Calculations on SrTiF6 (space group R-3m) with PBEsol+U yield a volume per atom of 12.9 Å³ per atom.

With PBEsol, we obtain for CdPb2HgS3Se (space group Pm) a volume per atom of 29.5 Å³ per atom.